First-principles data

AuHg2 (I4/mcm), (110) surface by r²SCAN → E_surf 0.38 J/m²
PtS2 (P-3m1), (0001) surface by r²SCAN+rVV10 → E_surf 0.20 J/m²
InAlP₂(001) (P-4m2, tetragonal) by r²SCAN+rVV10 → E_surf 1.26 J/m²
ZrTaAsS(20-21) (P3m1, trigonal) by r²SCAN+rVV10 → E_surf 2.10 J/m²
half-Heusler ScPtSb(331) by r²SCAN (remark: may be polar) → E_surf 1.49 J/m²
Ti₃B₃N(010) (Cmcm, orthorhombic) by r²SCAN → E_surf 2.10 J/m²
monoclinic Ni₃Se₄(101) by r²SCAN → E_surf 0.29 J/m²
Ho₆WO₁₂(21-31) (R-3, rhombohedral) by r²SCAN → E_surf 1.09 J/m²
SnSi2N2 (Cmc21), (100) surface by r²SCAN → E_surf 1.64 J/m²
PbSn₂PoTe₂(12-32) (P3m1, trigonal) by r²SCAN+rVV10 → E_surf 0.39 J/m²
CdGaAlSiAs₄(100) (I-4, tetragonal) by r²SCAN → E_surf 0.72 J/m²
IrAsS(010) (Pca2₁, orthorhombic) by r²SCAN+rVV10 → E_surf 1.40 J/m²
LaS(20-23) (P6₃/mmc, hexagonal) by r²SCAN → E_surf 0.86 J/m²
InGeTe2 (P21/c), (010) surface by r²SCAN+rVV10 → E_surf 0.21 J/m²
BaSr₃Sc₂Ta₂O₁₂(110) (Pn-3, cubic) by r²SCAN → E_surf 1.44 J/m²
SrLaAlO₄(001) (I4mm, tetragonal) by r²SCAN (remark: may be polar) → E_surf 1.10 J/m²
BaSbO₃(100) (I4/m, tetragonal) by r²SCAN (remark: perhaps lowered by a distortion) → E_surf 0.38 J/m²
BaMgBiH (P4/nmm), (001) surface by r²SCAN → E_surf 0.65 J/m²
Hg₃BeS₄(001) (I-42m, tetragonal) by r²SCAN → E_surf 0.29 J/m²
GdLu3O6 (R3), (01-12) surface by r²SCAN → E_surf 1.27 J/m²
RuIr₄Te₆Se₄(001) (C2/m, monoclinic) by r²SCAN+rVV10 (remark: may be polar) → E_surf 0.91 J/m²
Sr₂CdSb₂(150) (Cmc2₁, orthorhombic) by r²SCAN+rVV10 → E_surf 0.73 J/m²
GeAsSe(001) (Pnna, orthorhombic) by r²SCAN+D4 → E_surf 0.13 J/m²
CdSbAs(201) (Pna2₁, orthorhombic) by r²SCAN → E_surf 0.41 J/m²
Ca3GeCl3 (Pm-3m), (100) surface by r²SCAN+rVV10 → E_surf 0.42 J/m²
Ca₂BiMnTe₄(101) (Imma, orthorhombic) by r²SCAN → E_surf 0.29 J/m²
Ni8Ge3O12(AsO4) (Pm), (001) surface by r²SCAN → E_surf 1.18 J/m²
CsIO₃(11-20) (R3m, rhombohedral) by r²SCAN+rVV10 → E_surf 0.38 J/m²
TiTa₄MoAs₆(10-12) (P-6m2, hexagonal) by r²SCAN → E_surf 1.80 J/m²
Cu₂SiTe₃(011) (Pnma, orthorhombic) by r²SCAN → E_surf 0.28 J/m²
BaBe₈As₂P₄(017) (Immm, orthorhombic) by r²SCAN+rVV10 → E_surf 0.72 J/m²
Sr₄Ga₁₀Ge₁₃(321) (I-43m, cubic) by r²SCAN → E_surf 0.80 J/m²